{"formula": "pristine Al(111)", "case": "ordered monolayer of the phosphonic acid C7H9O3P (R-PO(OH)2 → RPO3H* + ½ H2, R = benzyl), 4.84 molecules per square nanometre, with 2 in the computational cell", "xc": "rev-vdW-DF2", "avg. no. of bonds to substrate [per molecule]": 2, "average O–Al bond length (molecule–surface) [Å]": 1.96}
{"formula": "bare AlN(10-10)", "case": "ordered monolayer of C6H6O (R-OH → RO* + H*, R = phenyl, H* on a surface anion), 4.32 molecules per nm², 2 per cell", "xc": "rev-vdW-DF2", "avg. no. of bonds to substrate [per molecule]": 1.5, "average O–Al bond length (molecule–surface) [Å]": 1.79, "adsorbate–surface C–Al bond length [Å]": 2.21}
{"formula": "pristine Re(0001)", "case": "ordered monolayer of the phosphonic acid C6H7O3P (R-PO(OH)2 → RPO3H* + ½ H2, R = phenyl), 4.36 molecules per square nanometre, with 2 in the computational cell", "xc": "rev-vdW-DF2", "avg. no. of bonds to substrate [per molecule]": 3, "average O–Re bond length (molecule–surface) [Å]": 2.28}
{"formula": "bare tetragonal SrTiO3(001), SrO-ended", "case": "ordered monolayer of C6H6O (R-OH → RO* + H*, R = phenyl, H* on a surface anion), 2.2 molecules per square nanometre, with 2 in the computational cell", "xc": "rev-vdW-DF2", "avg. no. of bonds to substrate [per molecule]": 4.5, "average O–Sr bond length (molecule–surface) [Å]": 2.66, "average C–Sr bond length (molecule–surface) [Å]": 3.13}
{"formula": "bare ZrN(100)", "case": "ordered monolayer of the phosphonic acid C6H7O3P (R-PO(OH)2 → RPO3H* + ½ H2, R = phenyl), 3.18 molecules per nm², 1 per cell", "xc": "rev-vdW-DF2", "avg. no. of bonds to substrate [per molecule]": 2, "average O–Zr bond length (molecule–surface) [Å]": 2.21}
{"formula": "bare (001)-oriented monoclinic WO3 surface", "case": "ordered monolayer of the carboxylic acid C8H8O2 (R-COOH → RCOO* + H*, R = benzyl, H* on a surface anion), 3.69 molecules per square nanometre, with 2 in the computational cell", "xc": "rev-vdW-DF2", "remark": "protons moved, so the layer isn't quite the equation's product", "avg. no. of bonds to substrate [per molecule]": 1, "average O–W bond length (molecule–surface) [Å]": 2.25}
{"formula": "pristine Cu(100)", "case": "ordered monolayer of the amine C6H7N (R-NH2 → RNH2*, R = phenyl), 3.94 molecules per square nanometre, with 2 in the computational cell", "xc": "rev-vdW-DF2", "remark": "not every molecule is bonded to the surface", "avg. no. of bonds to substrate [per molecule]": 0.5, "adsorbate–surface N–Cu bond length [Å]": 2.17}
{"formula": "wurtzite ZnO, clean (10-10) surface", "case": "ordered monolayer of the thiol C6H6S (R-SH → RS* + H*, R = phenyl, H* on a surface anion), 2.98 molecules per square nanometre, with 1 in the computational cell", "xc": "rev-vdW-DF2", "avg. no. of bonds to substrate [per molecule]": 2, "average S–Zn bond length (molecule–surface) [Å]": 2.41}